First-principles data

O2 on clean Zn(0001) under +8% strain by PET-MAD (a learned potential) → activation energy for O2 dissociation 0.00 eV, dissociative adsorption energy of O2 -6.99 eV
O2 on the Os(0001) surface strained by -1% with 3/4 monolayer of preadsorbed oxygen by BEEF-vdW (VASP) → activation energy for O2 dissociation 0.93 eV, dissociative adsorption energy of O2 -1.83 eV, Φ before O2 adsorption 6.38 eV
O2 on a Pt(111)-supported Pd monolayer with no preadsorbed species by HSE06 (VASP) → activation energy for O2 dissociation 0.72 eV, dissociative adsorption energy of O2 -2.06 eV, Φ before O2 adsorption 5.19 eV
O2 on the Tc(0001) surface strained by -4.5% with 1/2 monolayer of preadsorbed oxygen by PET-MAD (a learned potential) → activation energy for O2 dissociation 0.00 eV, dissociative adsorption energy of O2 -7.92 eV